Calculated properties

| formula | system | method | result |
|---|---|---|---|
| wurtzite GaN with Sc on 33.3% of the cation sites | (0001) film at 0% biaxial strain, one quasi-random Ga32Sc16N48 cell | r2SCAN+rVV10 | mean Bader charge on Ga atoms 1.64 e; mean Bader charge on Sc atoms 1.89 e; mean Bader charge on N atoms -1.73 e |
| dysprosium-doped GaN, rocksalt phase, doping level 25% of cation sites | unstressed, disorder represented by a single Ga36Dy12N48 quasirandom cell | r2SCAN+rVV10 | mean Bader charge on Ga atoms 1.63 e; mean Bader charge on Dy atoms 1.95 e; mean Bader charge on N atoms -1.71 e |
| wurtzite-structure GaN with 16.7% of its cation sites occupied by In | (0001) thin film under +1% biaxial strain, one quasirandom Ga40In8N48 supercell | r2SCAN+rVV10 | mean Bader charge on Ga atoms 1.66 e; mean Bader charge on In atoms 1.57 e; mean Bader charge on N atoms -1.64 e |
| layered hexagonal Ga0.75Sc0.25N alloyed with B (2.08% of the cation sublattice), flat layers imposed | unstressed, disorder represented by a single Ga35Sc12BN48 quasirandom cell | r2SCAN+rVV10 | mean Bader charge on Ga atoms 1.68 e; mean Bader charge on Sc atoms 1.90 e; mean Bader charge on B atoms 2.25 e; mean Bader charge on N atoms -1.75 e |
| wurtzite Ga0.75Sc0.25N with In on 2.08% of the cation sites | stress-free, one quasi-random Ga35Sc12InN48 cell | r2SCAN+rVV10 | mean Bader charge on Ga atoms 1.65 e; mean Bader charge on Sc atoms 1.89 e; mean Bader charge on In atoms 1.53 e; mean Bader charge on N atoms -1.71 e |
| wurtzite GaN alloyed with Ca and Sn at 8.33% and 8.33% of the cation sites, respectively | unstressed, disorder represented by a single Ga40Ca4Sn4N48 quasirandom cell | r2SCAN+rVV10 | mean Bader charge on Ga atoms 1.65 e; mean Bader charge on Ca atoms 1.45 e; mean Bader charge on Sn atoms 2.04 e; mean Bader charge on N atoms -1.67 e |
| layered hexagonal (held flat) GaN with Mg on 8.33% of the cation sites and Zr on 8.33% of the cation sites | stress-free, one quasi-random Ga40Mg4Zr4N48 cell | r2SCAN+rVV10 | mean Bader charge on Ga atoms 1.69 e; mean Bader charge on Mg atoms 1.71 e; mean Bader charge on Zr atoms 2.33 e; mean Bader charge on N atoms -1.75 e |
| wurtzite GaN with Lu on 16.7% of the cation sites | (0001) film at +3% biaxial strain, one quasi-random Ga40Lu8N48 cell | r2SCAN+rVV10 | mean Bader charge on Ga atoms 1.63 e; mean Bader charge on Lu atoms 1.98 e; mean Bader charge on N atoms -1.69 e |
| layered hexagonal GaN alloyed with Gd (8.33% of the cation sublattice), flat layers imposed | unstressed, disorder represented by a single Ga44Gd4N48 quasirandom cell | r2SCAN+rVV10 | mean Bader charge on Ga atoms 1.68 e; mean Bader charge on Gd atoms 1.91 e; mean Bader charge on N atoms -1.70 e |
| layered hexagonal GaN alloyed with Gd (16.7% of the cation sublattice), flat layers imposed | epitaxial constraint: wurtzite-phase (0001), biaxial strain -1%, single quasirandom configuration, Ga40Gd8N48 | r2SCAN+rVV10 | mean Bader charge on Ga atoms 1.64 e; mean Bader charge on Gd atoms 1.91 e; mean Bader charge on N atoms -1.69 e |
| wurtzite GaN with La on 41.7% of the cation sites | stress-free, one quasi-random Ga28La20N48 cell | r2SCAN+rVV10 | mean Bader charge on Ga atoms 1.57 e; mean Bader charge on La atoms 1.82 e; mean Bader charge on N atoms -1.67 e |
| wurtzite-structure Ga0.75Sc0.25N with 16.7% of its cation sites occupied by Al | unstressed, disorder represented by a single Ga28Sc12Al8N48 quasirandom cell | r2SCAN+rVV10 | mean Bader charge on Ga atoms 1.64 e; mean Bader charge on Al atoms 2.49 e; mean Bader charge on Sc atoms 1.89 e; mean Bader charge on N atoms -1.85 e |